Simulation summary

1. NbW2VSi5 in Cm: PET-OMat-S (machine-learned potential) lowest zone-center optical phonon frequency (negative if imaginary) 109.0 cm⁻¹
2. ordered SnS₀.₅Se₀.₅ in P4/mmm, +1.6% strain along the [100] axis, no transverse cell relaxation: DFT-PBEsol lowest zone-center optical phonon frequency (negative if imaginary) -70.31 cm⁻¹